Simulation summary

* CdHgIn₄Se₈ in #216, (100) surface plane: r2SCAN meta-GGA (remark: may be polar) surface energy 0.42 J/m2
* ScTaO4 in P-421m: r²SCAN, of the electrons alone, at long wavelengths birefringence 0.089, refractive index 2.195
* HgZn4Te5 in R3m: HSE06+D3 calculated band gap 1.46 eV
* Ag2CdSiS4 in I-42m: r2SCAN meta-GGA electrons' distance to the next band at their edge 1.71 eV, holes' least distance to the next band, among the states near their edge 0.47 eV, hole mass in the lightest direction 0.78 mₑ, distance from the holes' edge to the other spin's 0.00 eV, holes' distance to the next band at their edge 0.61 eV
* wolframite-type NbO₄Sc in #13: HSE06 hybrid DFT net magnetic moment 0.00 μB/atom
* CoIn₂Mg in #136, (112) surface plane, spin-restricted: DFT (PBEsol) surface energy 1.21 J/m2
* As₃Ga₇GeS₄ in #6: r²SCAN+rVV10 density 4.58 g/cm³, cohesive energy 3.67 eV/atom
* MgCdZnAs2 in P21/m: r²SCAN+rVV10 net magnetic moment 0.00 μB/atom
* BiMgO₈SbTe in #5, temperature: 300: HSE06 hybrid DFT lattice thermal conductivity in its best direction at 300 K by the Boltzmann equation in HSE06 7.66 W/(m K), mean lattice thermal conductivity with one isotope of each element at 300 K by the Boltzmann equation in HSE06 5.74 W/(m K), share of the heat-carrying phonons' scattering that is by four-phonon collisions at 300 K by the Boltzmann equation in HSE06 6.6 %, free path beyond which half of the heat is carried at 300 K by the Boltzmann equation in HSE06 31.0 nm, lattice thermal conductivity along a at 300 K by the Boltzmann equation in HSE06 4.24 W/(m K), lattice thermal conductivity along b at 300 K by the Boltzmann equation in HSE06 5.57 W/(m K)
* MgO₂V in #123, temperature: 300, mass of: Mg, mass: 50.9: Boltzmann equation in r²SCAN+U, with Mg's mass set to 50.9 mean width of the phonons, as a share of their frequency, at 300 K by the Boltzmann equation in r2SCAN+U, with one element's mass changed 1.24 %, share of the lattice thermal conductivity that is tunnelling between modes at 300 K by the Boltzmann equation in r2SCAN+U, with one element's mass changed 0.66 %, share of the heat-carrying phonons' scattering that is by four-phonon collisions at 300 K by the Boltzmann equation in r2SCAN+U, with one element's mass changed 7.6 %, free path beyond which half of the heat is carried at 300 K by the Boltzmann equation in r2SCAN+U, with one element's mass changed 67.2 nm
* Sc3HfN4 in I4/mmm: r2SCAN meta-GGA bulk modulus 232 GPa
* scheelite GeO₄Zr: HSE06 hybrid DFT calculated least direct gap 5.93 eV, calculated band gap with spin-orbit coupling 5.77 eV
* Ag₂AlInTe₄ in #82: HSE06 hybrid DFT calculated band gap 1.47 eV
* MgMn₂SSe₂ in #156: r2SCAN meta-GGA net magnetic moment 0.00 μB/atom
* Ge₅ITe₄ in #139: r²SCAN+rVV10 volume 26.9 Å³/atom
* AsGe₂Mg₄Ni₆O₁₆ in #160, u: 7.9, double counting: following, bands: r2scan, kelvin: 600, wavelength: 5000: r²SCAN+DMFT at 600 K with U = 7.9 eV and no U on the anions, paramagnetic, from the conductivity under 0.5 eV plasma energy of the conductivity under 0.5 eV by DMFT 1.88 eV
* AgCuHgGeTe4 in I-4, (103) surface: r²SCAN+rVV10 surface energy 0.45 J/m2
* CeO₁₆Sn₇ in #113, spin-restricted: HSE06 hybrid DFT calculated band gap 3.09 eV
* CuFeO2 in Pna21: r²SCAN+U with independent particles and r²SCAN+U's gap spread of the onset of absorption between polarisations 0.01 eV, electronic permittivity by independent particles 7.76, absorption coefficient at 589 nm 23.96 per μm, limiting solar efficiency of a film 30 nm thick 16.7 %
* CsCuScTe₃ in #63: r2SCAN meta-GGA ratio of the second-greatest to the greatest of the three principal plasma energies 0.84, share of sunlight that a flat surface absorbs 69 %, plasmonic quality −ε1/ε2 at 1550 nm 0.86, reflectance at 1550 nm 59 %, contrast of the reflectance between polarisations at 1550 nm 56 points
* NdOSi₃ in #164: HSE06 hybrid DFT (remark: 4f levels left out) calculated band gap 1.07 eV
* BaGaMgNaSe₄ in #82: r2SCAN meta-GGA volume 27.5 Å³/atom
* Gd2MgSiO6 in P21/c, temperature: 300: Boltzmann equation in r²SCAN mean width of the phonons, as a share of their frequency, at 300 K by the Boltzmann equation in r2SCAN 1.93 %, share of the lattice thermal conductivity that is tunnelling between modes at 300 K by the Boltzmann equation in r2SCAN 6.35 %
* Cu₃ScSe₃ in #148: r²SCAN+rVV10 calculated band gap 1.00 eV
* NaSbSe₂ in #227: r²SCAN, of the electrons alone, at long wavelengths birefringence 0.000, refractive index 3.258
* GeS₂Sn in #160: r2SCAN meta-GGA volume 27.5 Å³/atom
* CaHf₂O₅ in #14: r2SCAN meta-GGA formation energy -3.65 eV/atom
* DyH₆MgNi₄ in #216: r2SCAN meta-GGA formation energy -0.28 eV/atom
* Al₄B₂Mo₂Ru in #65: DFT (PBEsol) phonon-limited resistivity at 300 K along the best direction 20.82 μΩ cm, ratio of the highest to the lowest resistivity by direction 7.16, phonon-limited resistivity at 77 K by Ziman's formula 3.37 μΩ cm, rise of the phonon-limited resistivity with temperature at 300 K 0.425 % per K, Drude lifetime of the electrons at 300 K 20.0 fs, plasma energy in PBEsol 2.59 eV
* Al₃GeNi₂ in #224: r2SCAN meta-GGA bulk modulus 130 GPa
* Al₃GeMgN₅ in #31: r2SCAN meta-GGA density 3.77 g/cm³, energy above competing phases 9 meV/atom, cohesive energy 5.29 eV/atom
* B₈Os₃Ti in #194: r2SCAN meta-GGA resistivity at 300 K of a square wire 8 nm wide in r2SCAN 7.2 μΩ cm